Simulation summary

Crystal, Space group, Case, Method, Remark, Result
amorphous In-Ga-Zn oxide (In:Ga:Zn = 3:2:1), -, "Ga atom (bonded to 4 O; 3.31 Å from the defect) at an O vacancy holding one H (charge -1; as H on metal; the missing O was bonded to 2 In, 1 Ga and 1 Zn; nearest metals Ga at 1.9 Å, Zn at 2.1 Å, In at 2.2 Å, In at 2.4 Å and In at 3.6 Å)", r²SCAN, "not checked against measurements; a learned potential made the glass; it may ionize in a larger cell; metals trap two of the electrons, and in HSE06 such forms are almost never as stable as charge +1; without the cell's charged background, about 0.2 eV higher per unit of positive charge; with the core hole its sign may differ", initial-state chemical shift of the Ga 1s binding energy from its mean in the defect-free film -0.04 eV; defect-induced initial-state shift in the Ga 1s binding energy of the same atom 0.00 eV
T-phase (P42/nmc) HfO2 (101) film with 5 layers of metal ions and vacuum on both sides, -, "indexed on a 3.6 × 3.6 × 5.2 Å cell, with 3 HCl taken up on each face per 45 Å² cell", LDA on r2SCAN+rVV10 geometries, not checked against measurements; the bare film is only metastable; it may have no barrier to the lower form; only metastable, E_ads per HCl on the clean slab (negative if exothermic) -1.515 eV
"scission of a ring bond in cyclo[C(CHCH)CHCHCHCH]*, yielding CHCHCHCHCCHCH*, on Rh(100)", -, -, harmonic transition-state theory on optB88-vdW//rev-vdW-DF2, the same calculation in rev-vdW-DF2 missed its lab check on barriers, "log10 of the forward rate constant in s⁻¹ at 200 °C 2.0; log10 of the forward rate constant in s⁻¹ at 300 °C 4.0; log10 of the forward rate constant in s⁻¹ at 400 °C 5.3; log10 k_b(300 °C) in s⁻¹, backward reaction 7.2"
molybdenum disilicide (MoSi2), "I4/mmm, tetragonal", boron hopping between interstitial positions, RPBE on rescaled r2SCAN geometries, not checked against measurements, migration energy E_m along [001] excluding zero-point energy 2.03 eV; migration energy E_m along [001] including r2SCAN ZPE 2.00 eV